Calculated properties

Crystal; Symmetry; System; Functional; Remark; Result
orthorhombic perovskite lead zirconate; Pbam; Ce substitutional on Zr (Ce_Zr); DD-RSH-CAM; this charge state isn't settled; "nearest-neighbour Ce–O distance, charge state -3 2.25 angstrom; cerium displacement from the lattice site in the -3 charge state 0.24 angstrom"
chlorinated m-HfO2(-111) with 2.3 terminal Cl and 6.9 bridging Cl per nm²; -; recoil ejection of O from the surface, 1.31 nm² slab at 0 K, O launched along the outward normal from 3.14 Å below the top atom, 4 bonds to substrate Hf; r²SCAN+rVV10 on r²SCAN geometries; not checked against measurements; rigid dissociation energy for loss of neutral O (no atoms relaxed) 9.67 eV
ordered Mg0.25Zn0.75Se; P-43m; Nb substitutional on Mg (Nb_Mg), ordered alloy; r2SCAN; -; "nearest-neighbour Nb–Se distance, charge state +3 2.43 angstrom; niobium displacement from the lattice site in the +3 charge state 0.02 angstrom; nearest-neighbour Nb–Se distance, charge state +2 2.49 angstrom; niobium displacement from the lattice site in the +2 charge state 0.01 angstrom; nearest-neighbour Nb–Se distance, charge state +1 2.55 angstrom; niobium displacement from the lattice site in the +1 charge state 0.01 angstrom"
(CH3)3CN adsorbed on Al-terminated Al3Ta(110) precovered with 17.2 Al per nm²; -; 1.4 nm² cell; rev-vdW-DF2; -; "q_Bader(ads) -1.74 e; work function change upon adsorption, ΔΦ -0.41 eV; highest adsorbate normal-mode frequency (harmonic approximation) 3008 cm⁻¹"
AlN(10-10), with one NH2 on each top Al and one H on each top N; -; reaction N-H* + ZrCl4 → N-ZrCl3* + HCl (first ligand exchange), 0.93 nm² cell; HSE06-D3(BJ)//r²SCAN+rVV10; "not checked against measurements; other bonds change too"; "reaction energy after byproduct desorption, relative to the separated reactants -0.83 eV; relative energy of the adsorbed product state before desorption (separated reactants = 0) -2.57 eV; E_des of the gas-phase product 1.74 eV"
α-quartz SiO2(0001) with 9.7 geminal silanols per nm², after 9.7 exchanges per nm² of OH for Cl; -; one impact of a neutral 25 eV Ar atom, incident along the normal, on a line that passes 1.93 Å from Cl 0.7 Å above the top and 0.54 Å from O 1.4 Å below the top, slab at 0 K; RPBE on r²SCAN geometries; "not checked against measurements; a longer run might end differently; one trajectory, not a mean; too near zero to tell its sign"; ΔE_final of the relaxed Ar-holding slab and everything that left it, at rest, relative to the untouched slab plus free Ar -0.01 eV
Al(CH3CH(CH2)CH3)(dmap) adsorbed on Al/Cu-terminated η2-CuAl(001) (axes b < c < a); -; dmap: 1-dimethylamino-2-propoxide; RPBE//rev-vdW-DF2; the same calculation in rev-vdW-DF2 missed its lab check; formation energy relative to Al(s), CH4(g), H2O(g), NH3(g) and H2(g) 7.41 eV
bare Rh(111) surface; -; ordered monolayer of the phosphonic acid C6H7O3P (R-PO(OH)2 → RPO3H* + ½ H2, R = phenyl), 4.02 molecules/nm², 2 per cell; optB88-vdW on rev-vdW-DF2 geometries; "this kind of calculation missed its lab check; such changes were mostly too negative; noisy by about 0.05 eV"; work-function modification Δϕ due to the coating -1.67 eV